Computed values

r2SCAN+rVV10 with HSE06 band edges run on tetragonal PdSe (001)/cubic Si (100), coincidence cell 2 finished: Ev(PdSe) - Ev(Si) = -0.103 eV, Ec(PdSe) - Ec(Si) = -0.311 eV